First-principles data

- La3ThW6O24 (P-1, #2): DFT-HSE06 calculated band gap 2.26 eV